r2SCAN+rVV10 gives a Ca(Mg) center in MgFeBi2O6 (R3, rhombohedral) (sublattice concentration 1/4) (remark: doubtful: it includes the strain energy of another functional's geometry) a substitution energy of -0.68 eV. r2SCAN gives Ca6CoNiMn2O12 (R32, rhombohedral) (remark: not the ground state) a net moment of 0.50 μB per atom. LDA gives a neutral V(Te) center (site 1 of 2) in ScInTe2 (R3m, rhombohedral) (28-site supercell) (remark: doubtful: the average over energy may be far from the value at the Fermi level itself, and can even change the other way) a density of states within about 0.4 eV of the Fermi level of 0.258 states/eV per atom. r2SCAN predicts that a neutral V(Se) center (site 3 of 8) in Ta2Sn3S2Se8 (P3m1, trigonal) (45-site supercell) (remark: doubtful: the cells may differ in a second way, such as a distortion that only some of them made, so their differences needn't come from the stated change) has a density of states within about 0.4 eV of the Fermi level of 0.216 states/eV per atom. r2SCAN predicts that AuIn (Cmcm, orthorhombic) has a density of states within about 0.2 eV of the Fermi level of 0.291 states/eV per atom and a mean Fermi velocity of 11.71 10⁵ m/s. LDA predicts that ScCoBN (P4/nmm, tetragonal) has a density of states within about 0.4 eV of the Fermi level of 0.369 states/eV per atom. EAM (force field) gives the PtNi2Cu3(11-20) surface (P3m1, trigonal) (5.2 Å slab) a surface energy of 2.06 J/m². r2SCAN predicts that the LaNi2GeSb(1 1 0) surface (P4/nmm, tetragonal) (8.6 Å slab) has a mean distance to the nearest neighbour of 2.550 Å, a distance between the film's outermost nuclei of 7.128 Å and a shortest distance between two atoms of 2.331 Å. r2SCAN predicts that Fe10Ga5Sn (Immm, orthorhombic) (remark: doubtful: it includes the strain energy of another functional's geometry) has an energy of formation of 0.01 eV per atom. r2SCAN gives N substituting for P (site 1 of 2) in GaAlPSb (Pm) (1 in 8) a substitution energy of 0.87 eV. PBEsol predicts that the Ti2SnO6(10-11) surface (P-31m, trigonal) (12.4 Å slab) has a surface energy of 0.85 J/m². r2SCAN predicts that CuSnSb2 (I-42d, tetragonal) has a density of states within about 0.4 eV of the Fermi level of 0.456 states/eV per atom.